* body-centered cubic V: AM05 density of states within about 0.4 eV of the Fermi level 1.637 states/eV per atom
* Hf5CuSb3 [P6_3/mcm, no. 193], substitutional Bi on the Sb site (BiSb), 1 of 12 replaced: r2SCAN+D3(BJ)-ATM+SOC density of states within about 0.4 eV of the Fermi level 0.501 states/eV per atom
* Mn3GeC [Pm-3m, no. 221], substitutional Sn on the Ge site (SnGe), 1 of 7 replaced: mTASK density of states within about 0.4 eV of the Fermi level 0.485 states/eV per atom, spin polarisation near the Fermi level -27.32 %, net spin moment of the cell 67.29 μB, largest spin moment on one atom 3.327 μB
* TaWN [P4/nmm, no. 129], substitutional Sb on the Ta site (SbTa), 1 of 8 replaced: M11-L density of states within about 0.4 eV of the Fermi level 0.257 states/eV per atom
* La2Rh3Ge [R-3m, no. 166], neutral missing Ge atom (VGe), periodic cell with 24 atoms: DFT-HSE06 density of states within about 0.4 eV of the Fermi level 0.351 states/eV per atom
* TaPt2SSe5 [Cm, no. 8], neutral missing Pt atom (VPt) (next to 1 S and 5 Se), periodic cell with 36 atoms: BEEF-vdW density of states within about 0.4 eV of the Fermi level 0.300 states/eV per atom
* CaLa3Fe4O12 [Pm, no. 6], neutral missing O atom (VO) (site 2 of 8), periodic cell with 40 atoms: DFT-PBEsol density of states within about 0.4 eV of the Fermi level 0.463 states/eV per atom, spin polarisation near the Fermi level -64.38 %, net spin moment of the cell 24.5 μB, largest spin moment on one atom 2.787 μB
* Sc3Ir2Ni [P-3m1], Ru substituting for Ir (site 2 of 3), 1 in 12: DFT-r2SCAN density of states within about 0.4 eV of the Fermi level 0.454 states/eV per atom
* Zr2Cu2Si2AsP [P4mm], neutral P vacancy, 32-atom cell: DFT-PBEsol density of states within about 0.4 eV of the Fermi level 0.227 states/eV per atom
* TiMo3S5Se3 [Cm, no. 8], neutral S-on-Mo antisite defect (SMo) (site 2 of 3), periodic cell with 24 atoms: DFT (LDA) density of states within about 0.4 eV of the Fermi level 0.420 states/eV per atom
* Au14CuGe [Amm2, no. 38], neutral Ge-on-Au antisite defect (GeAu) (site 4 of 7), periodic cell with 32 atoms: rev-vdW-DF2 density of states within about 0.4 eV of the Fermi level 0.331 states/eV per atom
* Mg7Zn [P3m1, no. 156]: DFT-HSE06 density of states within about 0.4 eV of the Fermi level 0.300 states/eV per atom
* CoNi3GeSi3 [R3, no. 146], substitutional Sn on the Ge site (SnGe), 1 of 4 replaced: DFT-r2SCAN density of states within about 0.4 eV of the Fermi level 0.334 states/eV per atom
* Sc5Fe2Cu [Fmmm], Au substituting for Cu, 1 in 4: r2SCAN+rVV10+SOC density of states within about 0.4 eV of the Fermi level 1.057 states/eV per atom
* Zr5C3N2 [C2/m, no. 12]: DFT-PBEsol density of states within about 0.4 eV of the Fermi level 0.238 states/eV per atom
* CeY2In3 [P4/mmm]: DFT-PBEsol density of states within about 0.4 eV of the Fermi level 1.899 states/eV per atom, spin polarisation near the Fermi level 31.28 %, largest spin moment on one atom 0.547 μB
* MnPt7 [I4/mmm, no. 139], substitutional Co on the Mn site (CoMn), 1 of 4 replaced: DFT-HSE06 density of states within about 0.4 eV of the Fermi level 0.652 states/eV per atom, spin polarisation near the Fermi level -20.88 %, net spin moment of the cell 7.485 μB, largest spin moment on one atom 4.514 μB
* Ni2AuIn [P4/mmm], neutral In-on-Au antisite, 32-atom cell: DFT-HSE06 (remark: doubtful: the average over energy may be far from the value at the Fermi level itself, and can even change the other way) density of states within about 0.4 eV of the Fermi level 0.270 states/eV per atom
* In3AsSb2 [C2/m, no. 12], substitutional Sn on the Sb site (SnSb) (next to 5 In and 1 Sb), 1 of 8 replaced: r2SCAN+SOC density of states within about 0.4 eV of the Fermi level 0.373 states/eV per atom
* Ta5Ru6Cu [Immm, no. 71], neutral missing Ta atom (VTa) (site 1 of 3), periodic cell with 24 atoms: DFT-r2SCAN density of states within about 0.4 eV of the Fermi level 0.386 states/eV per atom
* SnGe6 [R-3m, no. 166], neutral missing Ge atom (VGe) (site 5 of 6), periodic cell with 42 atoms: HISS density of states within about 0.4 eV of the Fermi level 0.122 states/eV per atom
* NiCu [Pnma, no. 62]: HSEsol density of states within about 0.4 eV of the Fermi level 0.286 states/eV per atom, spin polarisation near the Fermi level -17.68 %, largest spin moment on one atom 0.917 μB
* Zr3Ti3NiSb2 [P31m], neutral Sb-on-Ti antisite, 27-atom cell: HSEsol density of states within about 0.4 eV of the Fermi level 0.577 states/eV per atom
* Hf3Co2Cu3 [P31m, no. 157], substitutional Ir on the Co site (IrCo), 1 of 6 replaced: BEEF-vdW density of states within about 0.4 eV of the Fermi level 0.743 states/eV per atom